{"compound": "Si on Ga's site with added H near the interface of Al2O3 on cation-terminated In0.5Ga0.5As(001)", "system": "3.7 Å beneath interface 1 in In0.5Ga0.5As, upper cation-terminated (001) In0.5Ga0.5As–Al2O3 interface", "method": "HSE06", "remark": "one site in one model; not checked against measurements", "E_bind(H) w.r.t. H_i 7.3 Å into In0.5Ga0.5As, positive if bound, E_F at CBM(In0.5Ga0.5As) [eV]": 0.44}